{"compound": "α-cristobalite SiO2(101) with 4.9 single silanols per nm²", "system": "Mg atom (in C7H9MgO3; bonded to C, and to 3 O of the surface) of the adsorbed product of the step O-Mg(EtCp)* + O3 → O-Mg(EtCpO3)* (earlier: Mg(EtCp)2 binds at O-H and loses EtCp as EtCpH), coverage 0.61 per nm²", "method": "HSE06 ΔSCF on r²SCAN+rVV10 geometries", "remark": "its lab check passed, but had no case like this; its calibration, in a metal, may not carry over; the product may have lower forms", "EB(Mg 2p3/2) (adsorbate-free surface E_vac = 0, calibrated to one experimental line) [eV]": 56.20}
{"compound": "pristine MgO (100) facet", "system": "surface Mg atom (bonded to 5 O, and to Cl of the adsorbate; 0.1 Å above the adsorbate-free surface's top heavy atom; one of 3 alike) beside intact adsorbed SiHCl3, areal coverage of 0.71 per square nanometer", "method": "PBEsol ΔSCF on r²SCAN+rVV10 geometries", "remark": "its lab check passed, but had no case like this; its calibration, in a metal, may not carry over; a bond of the surface opens", "EB(Mg 2p3/2) (adsorbate-free surface E_vac = 0, calibrated to one experimental line) [eV]": 53.74}